First-principles data

In-Zn-O in the amorphous phase (In:Zn at. ratio 1:3), Zn atom (neighbours O at 1.89, 1.94, 2.00 and 2.05 Å; nearest metal Zn at 2.86 Å; 2.51 Å from the defect) at interstitial H (charge 0; as H on metal; nearest metals Zn at 1.7 Å, Zn at 1.8 Å, Zn at 2.5 Å, Zn at 2.8 Å and Zn at 2.8 Å) | HSE06 on r²SCAN geometries (remark: a learned potential made the glass; the structure isn't a minimum in HSE06; this form is never the stable one in HSE06) | site-projected s spin magnetisation (PAW sphere): -0.002 electrons | p-orbital spin population in the atom's PAW sphere: -0.002 electrons | d-orbital spin population in the atom's PAW sphere: 0.005 electrons
amorphous phase of InGaZnO4 (270 K/ps quench), In atom (neighbours O at 2.04, 2.13 and 2.26 Å; nearest metal Ga at 3.26 Å; 3.55 Å from the defect) with the most spin in its sphere at an O vacancy holding one H (charge 0; as H on metal; the missing O was bonded to 2 In, 1 Ga and 1 Zn; nearest metals Ga at 1.8 Å, Zn at 1.8 Å, In at 2.3 Å, In at 3.5 Å and In at 3.6 Å) | DFT-r2SCAN (remark: a learned potential made the glass; this form is never the stable one in HSE06) | site-projected s spin magnetisation (PAW sphere): 0.147 electrons | p-orbital spin population in the atom's PAW sphere: 0.089 electrons | d-orbital spin population in the atom's PAW sphere: 0.004 electrons
Ga-Zn-O in the amorphous phase (Ga:Zn at. ratio 1:2), Zn atom (neighbours O at 1.96, 2.08 and 2.08 Å; nearest metal Zn at 2.75 Å; 1.72 Å from the defect) with the most spin in its sphere at an O vacancy (charge +1; the missing O was bonded to 1 Ga and 2 Zn; nearest metals Zn at 1.7 Å, Ga at 1.9 Å, Zn at 2.5 Å, Zn at 3.4 Å and Zn at 3.4 Å) | LAK on r²SCAN geometries (remark: a learned potential made the glass; this form is never the stable one in HSE06) | site-projected s spin magnetisation (PAW sphere): 0.077 electrons | p-orbital spin population in the atom's PAW sphere: 0.059 electrons | d-orbital spin population in the atom's PAW sphere: -0.006 electrons
amorphous In-Ga-Zn oxide (In:Ga:Zn = 1:1:2), Zn atom (neighbours O at 1.81, 1.89 and 1.91 Å; nearest metal In at 2.99 Å; 3.75 Å from the defect) at an O vacancy holding one H (charge 0; as H on metal; the missing O was bonded to 3 In and 1 Zn; nearest metals Zn at 1.9 Å, In at 2.2 Å, In at 2.8 Å, In at 3.4 Å and Zn at 3.8 Å) | LAK on r²SCAN geometries (remark: a learned potential made the glass; this form is never the stable one in HSE06) | site-projected s spin magnetisation (PAW sphere): -0.006 electrons | p-orbital spin population in the atom's PAW sphere: 0.001 electrons | d-orbital spin population in the atom's PAW sphere: 0.015 electrons
Ga-Zn-O in the amorphous phase (Ga:Zn at. ratio 1:5), Ga atom (neighbours O at 1.85, 1.86 and 1.92 Å; nearest metal Ga at 3.12 Å; 1.73 Å from the defect) with the most spin in its sphere at an O vacancy (charge +1; the missing O was bonded to 1 Ga and 2 Zn; nearest metals Ga at 1.7 Å, Zn at 1.9 Å, Zn at 2.3 Å, Zn at 3.3 Å and Zn at 3.6 Å) | HSE06 on r²SCAN geometries (remark: a learned potential made the glass; the structure isn't a minimum in HSE06; this form is never the stable one in HSE06) | site-projected s spin magnetisation (PAW sphere): 0.095 electrons | p-orbital spin population in the atom's PAW sphere: 0.108 electrons | d-orbital spin population in the atom's PAW sphere: 0.008 electrons
amorphous mixed oxide of indium, gallium and zinc in the atomic proportions 2:1:2, O atom (neighbours In at 2.08 Å (which has 5 O), In at 2.09 Å (5 O), In at 2.18 Å (6 O); 2.96 Å from the defect) at an O vacancy (charge +1; the missing O was bonded to 3 In and 1 Ga; nearest metals Ga at 1.8 Å, In at 2.4 Å, In at 2.4 Å, In at 2.5 Å and Ga at 3.6 Å) | LAK on r²SCAN geometries (remark: a learned potential made the glass; this form is never the stable one in HSE06) | site-projected s spin magnetisation (PAW sphere): 0.005 electrons | p-orbital spin population in the atom's PAW sphere: 0.043 electrons
amorphous Ga2O3 (a-Ga2O3), Ga atom (neighbours O at 1.82, 1.86 and 1.93 Å; nearest metal Ga at 2.78 Å; 1.76 Å from the defect) with the most spin in its sphere at an O vacancy (charge +1; the missing O was bonded to 2 Ga; nearest metals Ga at 1.8 Å, Ga at 1.9 Å, Ga at 2.6 Å, Ga at 3.6 Å and Ga at 3.6 Å) | HSE06 on r²SCAN geometries (remark: a learned potential made the glass; the structure isn't a minimum in HSE06; this form is never the stable one in HSE06) | site-projected s spin magnetisation (PAW sphere): 0.110 electrons | p-orbital spin population in the atom's PAW sphere: 0.124 electrons | d-orbital spin population in the atom's PAW sphere: 0.006 electrons
Ga-Zn-O in the amorphous phase (Ga:Zn at. ratio 1:1), Zn atom (neighbours O at 1.84, 1.89 and 2.13 Å; nearest metal Ga at 2.72 Å; 2.14 Å from the defect) at an O vacancy holding one H (charge 0; as H on metal; the missing O was bonded to 2 Ga and 2 Zn; nearest metals Ga at 1.6 Å, Ga at 1.7 Å, Zn at 2.1 Å, Zn at 2.4 Å and Zn at 2.9 Å) | HSE06 on r²SCAN geometries (remark: a learned potential made the glass; this form is never the stable one in HSE06) | site-projected s spin magnetisation (PAW sphere): 0.025 electrons | p-orbital spin population in the atom's PAW sphere: 0.037 electrons | d-orbital spin population in the atom's PAW sphere: 0.011 electrons
Ga-Zn-O in the amorphous phase (Ga:Zn at. ratio 2:1), H atom (neighbours Ga at 1.73 Å (which has 3 O), Zn at 1.83 Å (3 O), Ga at 2.13 Å (4 O); nearest O at 2.46 and 2.62 Å; H at 1.77 Å) at an O vacancy holding two H (charge +1; as two H on metals; the missing O was bonded to 2 Ga and 1 Zn; nearest metals Zn at 1.8 Å, Ga at 1.9 Å, Ga at 2.2 Å, Ga at 3.0 Å and Ga at 3.3 Å) | LAK on r²SCAN geometries (remark: a learned potential made the glass; the structure isn't a minimum in HSE06; this form is never the stable one in HSE06) | site-projected s spin magnetisation (PAW sphere): 0.118 electrons
amorphous In-Ga oxide (In:Ga = 1:5), Ga atom (neighbours O at 1.83, 1.84, 1.87 and 1.91 Å; nearest metal Ga at 3.07 Å; 4.69 Å from the defect) at an O vacancy (charge +1; the missing O was bonded to 3 Ga; nearest metals Ga at 1.7 Å, Ga at 1.9 Å, Ga at 2.3 Å, In at 3.5 Å and Ga at 3.7 Å) | LAK on r²SCAN geometries (remark: a learned potential made the glass; this form is never the stable one in HSE06) | site-projected s spin magnetisation (PAW sphere): 0.002 electrons | p-orbital spin population in the atom's PAW sphere: 0.002 electrons | d-orbital spin population in the atom's PAW sphere: 0.001 electrons